DFT results

| Crystal | Space group | Functional | Remark | net magnetic moment μ [μB per atom] |
|---|---|---|---|---|
| hexagonal SnNbS2 | P63/mmc, hexagonal | r²SCAN+rVV10 | - | 0.00 |
| ErHfN2 | I41/amd | r2SCAN | 4f moments left out | 0.00 |
| tetragonal ScHfN2 | P4/mmm, tetragonal | PBEsol | - | 0.00 |
| orthorhombic KBaCu4S4 | Cmmm, orthorhombic | r2SCAN | - | 0.00 |
| Cu2ReCl6 | C2/c | r2SCAN | - | 0.00 |
| monoclinic Fe4Ir3Al | P21/m, monoclinic | r2SCAN | - | 1.76 |
| orthorhombic W3Te2Se4 | Cmcm, orthorhombic | r2SCAN | - | 0.00 |
| tetragonal Ni12Ga4B | P4/mmm, tetragonal | PBEsol | - | 0.00 |
| Mg16Sb8N23Cl | P1 | r²SCANh | - | 0.00 |
| Co15IrPt56 | P-31m | r2SCAN | - | 0.68 |
| tetragonal Ca3Fe2Hf2SiO12 | I41/acd, tetragonal | r²SCAN+U | - | 0.00 |
| triclinic LiGdGe30Te24Se8 | P1, triclinic | r²SCAN+rVV10 | the magnetic order is undecided | 0.11 |